{"compound": "L12 TiCo3", "space_group": "Pm-3m, cubic", "system": "Ir_Co, 1 out of 24", "method": "DFT (PBEsol)", "DOS within ~0.4 eV of EF [states/eV per atom]": 1.336, "spin polarization P close to the Fermi level [%]": -12.87, "net spin magnetic moment per cell [μ_B]": 5.027, "maximum local spin moment [μ_B]": 0.360}
{"compound": "Ti2IrRhCo2Al2", "space_group": "P-4m2, tetragonal", "system": "Fe_Co (site 1 of 2), 1 out of 8", "method": "DFT (PBEsol)", "energy of substitution [eV]": 0.0}
{"compound": "Hf3Rh2In3", "space_group": "P31m, trigonal", "system": "Ga_In, 1 out of 18", "method": "DFT (r2SCAN)", "length of lattice vector a [Å]": 7.408, "cell parameter along the c axis [Å]": 3.278, "mean distance between the dopant and its 12 nearest neighbours [Å]": 3.050, "change in average atomic volume [%]": -0.524}
{"compound": "MoIr8", "system": "thin (100)-oriented layer, film thickness ~8 Å, {110}-oriented with respect to the parent cubic axes, Co in place of the outermost Ir", "method": "hybrid DFT (HSE06)", "magnetic moment [μ_B/atom]": 0.8}
{"compound": "HfTa3Nb2N6", "space_group": "P3m1, trigonal", "system": "neutral V_Nb (site 2 of 2), 48-atom supercell, referenced to the pure elements", "method": "hybrid DFT (HSE06)", "remark": "doubtful: it includes the strain energy of another functional's geometry", "defect formation enthalpy ΔHf [eV]": 3.0}
{"compound": "Tl3Ga3Se4Te2", "space_group": "Cm, monoclinic", "method": "r2SCAN+D4", "remark": "doubtful: it includes the strain energy of another functional's geometry", "formation enthalpy [eV per atom]": -0.4}
{"compound": "CrPdAs(001) surface", "space_group": "Pnma, orthorhombic", "system": "d_slab = 15.1 Å", "method": "v2-sregTM", "magnetic moment [μ_B/atom]": 1.0}
{"compound": "Ba3Pt7Pd2", "space_group": "C2/m", "system": "neutral Ba interstitial, 36-atom cell", "method": "DFT (r2SCAN)", "greatest distance moved by any host atom [Å]": 1.375}
{"compound": "TaCo4Al5", "space_group": "P4/mmm", "method": "DFT (PBEsol)", "DOS within ~0.2 eV of EF [states/eV per atom]": 0.488}
{"compound": "CaScSe2", "space_group": "P4/nmm, tetragonal", "system": "neutral V_Se (next to 5 Ca and 1 Sc), 32-atom supercell, referenced to the pure elements", "method": "rMS-RPBEl", "remark": "doubtful: it includes the strain energy of another functional's geometry", "defect formation enthalpy ΔHf [eV]": 3.9}
{"compound": "CdCl2", "space_group": "R-3m", "system": "sheet, 1 layer", "method": "DFT (r2SCAN)", "E_vac − E_VBM [eV]": 8.4}
{"compound": "Nb5S4", "space_group": "I4/m, tetragonal", "system": "Cl_S, 1 out of 12", "method": "r2SCAN+SOC", "DOS within ~0.4 eV of EF [states/eV per atom]": 0.476}
{"compound": "Mn4Al3Ga9", "space_group": "P2/m, monoclinic", "method": "DFT (r2SCAN)", "remark": "doubtful: it includes the strain energy of another functional's geometry", "formation enthalpy [eV per atom]": -0.1}
{"compound": "TlF", "space_group": "Pmmn", "system": "(010) surface, 8.9 Å film", "method": "DFT (r2SCAN)", "E_vac − E_VBM [eV]": 5.7}
{"compound": "Zr3Ti3CoSe2", "space_group": "P-62m, hexagonal", "method": "MACE-MPA-0 (machine-learned potential)", "G_Hill [GPa]": 59.16, "E_VRH [GPa]": 156.2, "single-crystal elastic constant C11 [GPa]": 193.5, "single-crystal elastic constant C12 [GPa]": 99.71, "single-crystal elastic constant C13 [GPa]": 122.5, "single-crystal elastic constant C33 [GPa]": 248.4}
{"compound": "La2Au7Al3", "space_group": "P2/m, monoclinic", "system": "Si_Al (next to 2 Al and 6 Au), 1 out of 6", "method": "DFT (PBEsol)", "energy of substitution [eV]": 0.5}